Calculated properties

[r²SCAN] trigonal BeGa2Ti3 (P-3m1) (remark: doubtful: the cell and its end members may not have kept one structure): mixing energy relative to BeTi and GaTi in the Pm-3m structure = 0.963 meV/atom